At the r2SCAN level, NbTa3Ti (C2/m, #12) shows an elastic modulus c11 of 255 GPa, an elastic modulus c12 of 151 GPa, an elastic modulus c13 of 135 GPa, an elastic modulus c22 of 247 GPa, an elastic modulus c23 of 130 GPa and an elastic modulus c33 of 255 GPa.